With PBE0-D3(BJ)//ωB97X-D3(BJ), we obtain for the gas-phase dissociative ionization e⁻ + Htfac → CH3C(O)CHCCF3⁺ (as loosely held pieces) + OH + 2 e⁻ (parent molecule: trifluoroacetylacetone (enol)) a thermochemical threshold at 0 K of 13.06 eV. With harmonic transition-state theory on r2SCAN+rVV10//rev-vdW-DF2, we obtain for the reaction Co(acac)* + H* → Co* + Hacac* on Co(0001) (Hacac: acetylacetone (enol), acac: acetylacetonate) (remark: the same calculation in rev-vdW-DF2 missed its lab check on barriers; only an estimate, as no saddle converged) a log10 of the forward rate constant in s⁻¹ at 200 °C, per site at unit coverages of -3.4, a log10 of the forward rate constant in s⁻¹ at 300 °C, per site at unit coverages of -0.5, a log10 of the forward rate constant in s⁻¹ at 400 °C, per site at unit coverages of 1.5 and a log10 of the reverse rate constant in s⁻¹ at 300 °C, per site at unit coverages of 9.1. With DD-PBE0 on HSE06 geometries, we obtain for Al(Hf) in monoclinic HfO2 (space group P2_1/c) (charge 0, spin 1/2, about C1 symmetry, nucleus: Hf with 7 O at 2.04 to 2.29 Å, 2.29 Å from the atom with the most spin) (remark: a lower, rearranged state exists; the isotropic part lacks core polarization) a ¹⁷⁷Hf isotropic hyperfine parameter a_iso of -13.8 MHz and a ¹⁷⁷Hf anisotropic hyperfine parameter b (A∥ = a + 2b) of -0.70 MHz. With PBE0-D3(BJ)//ωB97X-D3(BJ), we obtain for the gas-phase dissociative ionization e⁻ + TaFCl3 → TaFCl2⁺ + Cl + 2 e⁻ (remark: not checked against measurements) a thermochemical threshold at 0 K of 12.03 eV. With RPBE ΔSCF on r2SCAN+rVV10 geometries, we obtain for a surface Mo atom (bonded to 2 O and 10 Mo, and to Cl of the adsorbate; 1.0 Å below the adsorbate-free surface's top heavy atom) beside reacted AlCl3 (split into AlCl2 (on O) and Cl (on Mo)) on Mo(110)-(2×1) with 0.5 ML of O in threefold hollow sites (adsorbate coverage of 0.89 per nm²) (remark: its lab check passed, but had no case like this; other products may be lower) a Mo 3d5/2 BE (vs. E_F, one-point calibration to experiment) of 228.32 eV and a ΔBE(Mo 3d5/2) vs. the substrate peak of 0.42 eV. With r2SCAN ΔSCF on r2SCAN+rVV10 geometries, we obtain for a Cl atom (in Cl3Hf; bonded to Hf; one of 2 alike) of the adsorbed product of the step O-H* + HfCl4 → O-HfCl3* + HCl on hydroxylated monoclinic ZrO2(001), with 7.5 bridging OH per nm² (coverage 0.93 per nm²) (remark: its lab check passed, but had no case like this; the product may have lower forms) a Cl 2p3/2 binding energy (referenced to the vacuum level of the adsorbate-free surface, calibrated to one measured line) of 203.22 eV. With harmonic transition-state theory on RPBE//rev-vdW-DF2, we obtain for the elementary step RuH(PF2)(PF3)* + * → RuH(PF2)* + PF3* on Ru(0001) (remark: an earlier saddle may be higher) a log10 of the rate constant of the forward reaction in s⁻¹ at 200 °C of 5.4, a log10 of the rate constant of the forward reaction in s⁻¹ at 300 °C of 6.7, a log10 of the rate constant of the forward reaction in s⁻¹ at 400 °C of 7.6 and a log10 of the reverse rate constant in s⁻¹ at 300 °C, per site at unit coverages of 5.7. Calculations on Mn on Si's site in 4H-SiC (space group P63mc) (4H polytype, charge -1, spin 2, on the quasi-cubic site of Si, about Cs symmetry, nucleus: C with 3 Si at 1.85 to 1.87 Å and 1 Mn at 2.01 Å, 2.01 Å from the atom with the most spin) with HSE06 yield a ¹³C Fermi contact term a of -18.2 MHz, a dipolar part of the ¹³C hyperfine interaction, (A∥ − A_iso)/2 of -3.01 MHz, a net spin within the atom's Voronoi cell of -0.143 electrons, a spin-up minus spin-down s occupation in the atom's PAW sphere of -0.014 electrons and a site-projected net spin of p character (PAW sphere) of -0.100 electrons.